Calculated properties

ordered LiAgSe0.5S0.5 [Pm, monoclinic] | HSE06 (remark: doubtful: it includes the strain energy of another functional's geometry) | LiAgS–LiAgSe mixing energy (Pmn21 endmembers as reference): 3.626 meV per atom
ordered LiAgSe0.75S0.25 [Cm, monoclinic] | HSE06 (remark: doubtful: it includes the strain energy of another functional's geometry) | LiAgS–LiAgSe mixing energy (Pmn21 endmembers as reference): 1.750 meV per atom